Simulation summary

| compound | theory | remark | VBO (film relative to the substrate) [eV] | CBO (film relative to the substrate) [eV] |
|---|---|---|---|---|
| F-43m CuI(110) on F-43m InP(110) | r2SCAN+rVV10 with dielectric-dependent hybrid r2SCAN band edges | not checked against measurements | 0.04 | 1.44 |
| tetragonal CdSnP2 (100) grown on chalcopyrite CuAlTe2 (001), fit 2 | r2SCAN+rVV10 with HSE06 band edges | not checked against measurements | -0.57 | -1.48 |
| tetragonal InGaP2 (112) [zincblende (110)] grown on tetragonal AgInS2 (110), fit 2 | r2SCAN+rVV10 | not checked against measurements | 0.25 | 0.84 |
| cubic ZnS (110) grown on tetragonal Ga2AsP (112) [zincblende (110)], fit 2 | r2SCAN+rVV10 | not checked against measurements | -1.15 | 0.17 |